Calculated properties

formula	space group	case	experiment	theory	remark	result
AuCsSe2S	C2/c	(001) face, 7.0 Å film	-	r2SCAN+D3(BJ)+SOC	-	CBM depth below vacuum 3.1 eV
Hg2Zn8S2Te7Se	C2	-	-	LDA	-	electron effective mass 0.06 m0
Zr8NO2	-	(10-10)-cut slab, about 12 Å thick (on the ordered crystal's own axes), with C for the outermost O	-	HSE06	-	electronic DOS in a window of about ±0.2 eV centered on the Fermi energy 0.457 states/eV per atom
In8Te2Se3S3	Pm	neutral H interstitial defect (H(i)), 32-atom cell	-	DD-r2SCANH	doubtful	computed largest gap near E_F 0.630 eV
K2Pd2CoS4	Fmmm	(110) surface, 5.3 Å film	-	PBEsol+SOC	doubtful: it includes the strain energy of another functional's geometry	γ_surf 0.8 J/m2
NaBH3	P-1	(010) surface, 12.7 Å film	-	PBEsol	-	γ_surf 0.2 J/m2
Zr4RhGa	I422	neutral O interstitial, 24-atom cell, from the pure elements	-	HSE06	doubtful: it includes the strain energy of another functional's geometry	defect formation energy -4.5 eV
Cu8Rh2TiTa	P-4m2	-	-	BEEF-vdW	-	electronic DOS in a window of about ±0.4 eV centered on the Fermi energy 0.533 states/eV per atom
MgHg4SeTe4	Imm2	(100) surface, 9.1 Å film	-	PBEsol	-	CBM depth below vacuum 4.3 eV
Ag4Pd5	I4/mmm	neutral Pd vacancy (VPd) (next to 6 Ag and 6 Pd), 27-atom cell	-	r²SCAN	-	electronic DOS in a window of about ±0.4 eV centered on the Fermi energy 0.616 states/eV per atom
Al5P3Sb2	Imm2	(100) face, 6.1 Å film	-	HSE06	-	CBM depth below vacuum 4.9 eV
L10 FeNi	-	-	Fe0.5Ni0.5 (alloy, Fm-3m): ordered moment 2.54 μB (single crystal, for Fe, 300 K, disordered, neutron scattering)	r²SCAN	-	electronic DOS in a window of about ±0.4 eV centered on the Fermi energy 0.627 states/eV per atom; spin polarization near the Fermi level -57.13 %; highest spin moment of any atom 2.955 μ_B
HfSTe	P21/m	N at the S position (NS), 1 in 8	-	r2SCAN+D3(BJ)	doubtful	substitution energy 0.7 eV
Sc5MgSe6	C2/m	(010) face, 11.5 Å film	-	r²SCAN	-	electronic DOS in a window of about ±0.2 eV centered on the Fermi energy 0.565 states/eV per atom
CdAg3RbC6N6	P312	neutral N vacancy (VN), 34-atom cell	-	HSE06	-	computed energy of the lowest unoccupied state relative to the highest occupied state 1.714 eV; total spin magnetic moment of the cell 1 μ_B; highest spin moment of any atom 0.427 μ_B
Cu2CdGeSTe3	Cm	I substituting for Te (site 1 of 2), 1 in 12	-	HSE06	doubtful	computed largest gap near E_F 0.359 eV